dissociation of adsorbed HBr into Br* and H* on Mo(110) at a Br precoverage of 3.6 nm⁻², surface cell area 1.12 nm² by optB88-vdW//rev-vdW-DF2 (remark: the same calculation in rev-vdW-DF2 missed its lab check on clean surfaces' barriers; the saddle is mainly another motion than the bond's breaking) → energy barrier for the surface reaction from the adsorbed initial state 0.02 eV, activation energy of the reverse reaction from the separately adsorbed products 2.34 eV
reaction Ni(Me-amd)* → Ni* + Me-amd* on Ni/Si-terminated NiSi(111), Me-amd: N,N'-dimethylacetamidinate by rev-vdW-DF2 (remark: this method missed its lab check) → energy barrier for the surface reaction from the adsorbed initial state 0.63 eV
reaction Ru(cymene)(tmm)* → Ru(CH2C(CH)CH2)(cymene)* + H* on Ru(0001), cymene: p-cymene, tmm: trimethylenemethane by rev-vdW-DF2 (remark: this method missed its lab check; the path may rise further; only an estimate, as no saddle converged) → energy barrier for the surface reaction from the adsorbed initial state 0.55 eV, apparent activation energy relative to the gas-phase reactant -1.25 eV
the reaction AlF* → Al* + F* on Al-terminated Al3Ti(110) by rev-vdW-DF2 (remark: this method missed its lab check) → energy barrier for the surface reaction from the adsorbed initial state 0.71 eV, apparent activation energy relative to the gas-phase reactant -1.15 eV
cyclo[C(CHCH3)CHCHCHCH]* → cyclo[C(CHCH2)CHCHCHCH]* + H* on Ir(111) by rev-vdW-DF2 (remark: this method missed its lab check) → energy barrier for the surface reaction from the adsorbed initial state 0.69 eV, apparent activation energy relative to the gas-phase reactant -2.99 eV
CH2C(O)CHC(CH)O* → CH2C(O)CHCO* + CH* on Rh(111) by RPBE//rev-vdW-DF2 → energy barrier for the surface reaction from the adsorbed initial state 0.65 eV
MoO(NH)* rearrangement to Mo(OH)N* over Mo/N-terminated β-Mo2N(001) by rev-vdW-DF2 (remark: this method missed its lab check) → energy barrier for the surface reaction from the adsorbed initial state 2.82 eV
the reaction TiBr3* → TiBr2* + Br* on Si-terminated C54-TiSi2(111) by rev-vdW-DF2 (remark: this method missed its lab check) → energy barrier for the surface reaction from the adsorbed initial state 0.14 eV